Computed values

| formula | system | method | remark | per-atom atomisation energy of the adsorbed cluster into gas-phase atoms, leaving the clean slab [eV] |
|---|---|---|---|---|
| Mg_2 adsorbed on TMS-functionalized α-cristobalite SiO2(101) (2.4 O-TMS and 2.4 OH groups per nm²) | minimum-energy configuration found, non-reacted with the surface | HSE06+D3(BJ)//r²SCAN+rVV10 | the same calculation in r2SCAN+rVV10 missed its lab check; an atom lies within the surface | 0.43 |